r2SCAN+rVV10 predicts that Ca4GeS5 (P21/m) has an electron effective mass for density of states calculations of 0.99 m₀, an electron effective mass in the lightest direction of 0.16 m₀, an electron effective mass in the heaviest direction of 7.25 m₀, an energy of the next band above the CBM at the same k-point, relative to the CBM of 0.64 eV, a hole density-of-states effective mass of 1.64 m₀ and a mh* along the lightest direction of 0.20 m₀.
DFT-r2SCAN predicts that orthorhombic Al₂Ga₃P₃S₃ (#25) has an electron effective mass for density of states calculations of 0.53 m₀, an electron effective mass in the lightest direction of 0.40 m₀, an electron effective mass in the heaviest direction of 0.75 m₀, an energy of the next band above the CBM at the same k-point, relative to the CBM of 0.22 eV, a hole density-of-states effective mass of 3.28 m₀ and a mh* along the lightest direction of 0.46 m₀.
r2SCAN+rVV10 predicts that tetragonal niobium dioxide bromide (#129) has an electron effective mass for density of states calculations of 1.23 m₀, an electron effective mass in the lightest direction of 0.29 m₀, an energy of the next band above the CBM at the same k-point, relative to the CBM of 0.64 eV, a hole density-of-states effective mass of 3.75 m₀, a mh* along the lightest direction of 1.02 m₀ and a separation ΔE between the top valence band and the next lower band at the hole band edge of 1.31 eV.
DFT-r2SCAN predicts that thallium indium disulfide-III (#194) has an electron effective mass for density of states calculations of 0.51 m₀, an electron effective mass in the lightest direction of 0.31 m₀, an electron effective mass in the heaviest direction of 0.32 m₀, an energy of the next band above the CBM at the same k-point, relative to the CBM of 1.28 eV, a hole density-of-states effective mass of 1.13 m₀ and a mh* along the lightest direction of 0.16 m₀.
DFT-r2SCAN gives spinel cadmium aluminate (#227) an electron effective mass for density of states calculations of 0.34 m₀, an electron effective mass in the lightest direction of 0.34 m₀, an electron effective mass in the heaviest direction of 0.34 m₀, an energy of the next band above the CBM at the same k-point, relative to the CBM of 4.26 eV, a hole density-of-states effective mass of 7.80 m₀ and a mh* along the lightest direction of 1.54 m₀.
r2SCAN+rVV10 predicts that tetragonal CrBa₂S₂Br₂ (#139) has an electron effective mass for density of states calculations of 1.12 m₀, an electron effective mass in the lightest direction of 0.44 m₀, an electron effective mass in the heaviest direction of 18.36 m₀, an energy of the next band above the CBM at the same k-point, relative to the CBM of 1.06 eV, a hole density-of-states effective mass of 3.63 m₀ and a mh* along the lightest direction of 2.01 m₀.
DFT-r2SCAN gives monoclinic ZnNa₂GeO₄ (#7) an electron effective mass for density of states calculations of 0.38 m₀, an electron effective mass in the lightest direction of 0.37 m₀, an electron effective mass in the heaviest direction of 0.40 m₀, an energy of the next band above the CBM at the same k-point, relative to the CBM of 3.55 eV, a hole density-of-states effective mass of 11.05 m₀ and a mh* along the lightest direction of 5.44 m₀.
DFT-r2SCAN gives orthorhombic Sr₃PbS₄ (strontium lead sulfide) (#47) an electron effective mass for density of states calculations of 1.567 m₀, an electron effective mass in the lightest direction of 0.096 m₀, an electron effective mass in the heaviest direction of 11.431 m₀, an energy of the next band above the CBM at the same k-point, relative to the CBM of 0.68 eV, a hole density-of-states effective mass of 0.609 m₀ and a mh* along the lightest direction of 0.216 m₀.
r2SCAN+rVV10 gives chalcopyrite silver indium selenide an electron effective mass for density of states calculations of 0.07 m₀, an electron effective mass in the lightest direction of 0.06 m₀, an electron effective mass in the heaviest direction of 0.08 m₀, an energy of the next band above the CBM at the same k-point, relative to the CBM of 2.33 eV, a hole density-of-states effective mass of 0.62 m₀ and a mh* along the lightest direction of 0.32 m₀.
r2SCAN+rVV10 gives tetragonal TlAgSe (thallium silver selenide) (#129) an electron effective mass for density of states calculations of 0.45 m₀, an electron effective mass in the lightest direction of 0.14 m₀, an electron effective mass in the heaviest direction of 0.29 m₀, an energy of the next band above the CBM at the same k-point, relative to the CBM of 2.18 eV, a hole density-of-states effective mass of 3.66 m₀ and a mh* along the lightest direction of 0.40 m₀.
DFT-r2SCAN predicts that rhombohedral Sn₂TeI₂ (#166) has an electron effective mass for density of states calculations of 0.34 m₀, an electron effective mass in the lightest direction of 0.22 m₀, an electron effective mass in the heaviest direction of 1.09 m₀, an energy of the next band above the CBM at the same k-point, relative to the CBM of 0.42 eV, a hole density-of-states effective mass of 0.30 m₀ and a mh* along the lightest direction of 0.24 m₀.
r2SCAN+rVV10 predicts that rhombohedral RbCl₃ (rubidium chloride) (#166) has an electron effective mass for density of states calculations of 4.47 m₀, an electron effective mass in the lightest direction of 0.52 m₀, an electron effective mass in the heaviest direction of 8.90 m₀, an energy of the next band above the CBM at the same k-point, relative to the CBM of 4.26 eV, a hole density-of-states effective mass of 12.62 m₀ and a mh* along the lightest direction of 2.48 m₀.